UNI (P4/nmm)
functional: HSE06
largest spin moment on one atom: 1.933 μB

NiZr3 (Cmcm)
functional: SevenNet-0 (machine-learned potential)
bulk modulus: 111 GPa

tetragonal palladium monosulfide, substitutional Cl on the S site (Cl(S)), 1 out of 16
functional: HSE06
calculated widest gap near the Fermi level: 0.690 eV
calculated gap between filled and empty levels: 0.000 eV
lab value: undoped PdS (P42/m): band gap = 1.6 eV

Ti3ZrTe8, ultrathin sheet
functional: HSE06
calculated gap between filled and empty levels: 0.049 eV

Al3InAs2P2 (Pmm2)
functional: OFR2
volume: 22.7 Å³ per atom

PtZrGe (Pnma), (001)-oriented surface, 3.8 Å slab
functional: HSEsol
calculated band gap: 0.00 eV

WTa2Zr2C5 (Cm), substitutional Al on the Zr site (Al(Zr)) (site 2 of 2), 1 out of 6
functional: r2SCAN
lattice constant a: 5.517 Å
lattice constant b: 3.185 Å
lattice constant c: 13.16 Å
mean distance from the doped site to its 6 nearest neighbours: 2.246 Å
change in volume per atom: -1.529 %

ZnAu5Pd2 (Pbam)
functional: PET-OMat-S (machine-learned potential)
formation energy: -0.20 eV per atom

Sn8Cu2AuPd3 (Pm)
functional: PBEsol
formation energy: -0.30 eV per atom

GaNi2Ge2 (Pmmn)
functional: OFR2
density of states within about 0.2 eV of the Fermi level: 0.345 states/eV per atom

SrAuBi (P-6m2), (11-20) surface, 7.2 Å film
functional: HSE06
remark: doubtful: the k-mesh, or the interpolation on it, may be too coarse
work function: 3.40 eV

lutetium oxyselenide (P-3m1)
functional: HSE06
calculated band gap: 3.08 eV

Pt3Hf2Cd2 (Cm)
functional: r2SCAN+SOC
density of states within about 0.4 eV of the Fermi level: 0.415 states/eV per atom

BiInMg14 (P4/mmm)
functional: r2SCAN
lattice constant a: 6.348 Å
lattice constant c: 9.113 Å

AgCuSb2S4 (Pmn2_1)
functional: PET-MAD-S 1.6 (machine-learned potential)
transverse speed of sound in a polycrystal: 1.910 km/s
elastic Debye temperature: 224.9 K

Pt2Hf, slab cut parallel to the (101) plane, t_film ≈ 13 Å, surface ∥ parent {301}_tet, Cu replacing the outermost Pt
functional: HSE06
calculated band gap: 0.00 eV

Ni4Fe3Mn3 (P4/mmm)
functional: MEAM (force field)
lowest optical phonon at the zone centre (negative if imaginary): 50.94 cm⁻¹

Al6ZrSc2 (P6/mmm)
functional: PBEsol
density of states within about 0.4 eV of the Fermi level: 0.377 states/eV per atom

CsHIF7 (P-1), (100)-oriented surface, 10.2 Å slab
functional: PBEsol
ionization potential: 7.64 eV

In3Ag7 (P-1), neutral Ag vacancy (V(Ag)) (site 4 of 4), 30 atoms per supercell
functional: r2SCAN
mean outward shift of the defect site's first shell of neighbours: -0.039 Å
largest shift of a host atom: 0.131 Å

KAuSe (Cmcm), (010) surface, 12.2 Å film
functional: optPBE-vdW
calculated band gap: 1.75 eV

RuMoGe, slab cut parallel to the (11-20) plane, film thickness ~8 Å, plane indexed on the ordered lattice, W replacing the outermost Ru atoms
functional: LDA
density of states within about 0.2 eV of the Fermi level: 0.705 states/eV per atom

Al3Ga5P8 (Pm), substitutional N on the P site (N(P)) (site 1 of 8), 1 out of 16
functional: PBE0
calculated widest gap near the Fermi level: 1.928 eV
calculated gap between filled and empty levels: 1.928 eV

Co2Mn3Te6 (R-3)
functional: r2SCAN
remark: doubtful
volume: 23.0 Å³ per atom